DFT results

crystal & case & method & remark & Mo 3d5/2 binding energy (referenced to the Fermi level, calibrated to one measured line) [eV] & Mo 3d5/2 CLS relative to the substrate component [eV] & Mo 3d5/2 CLS in the initial-state approximation, relative to the substrate peak [eV] & final-state contribution to the Mo 3d5/2 core-level shift relative to the substrate peak [eV] \\
\hline
pristine molybdenum (110) substrate & surface Mo atom (bonded to 10 Mo, and to 2 C and Ru of the adsorbate; 0.1 Å above the adsorbate-free surface's top heavy atom; one of 2 alike) beside intact adsorbed RuCp2, 0.89 nm⁻² coverage & r2SCAN ΔSCF on r2SCAN+rVV10 geometries & its lab check passed, but had no case like this; partly dissociated, with a bond stretched by over 18% & 227.82 & -0.08 & 0.04 & -0.12 \\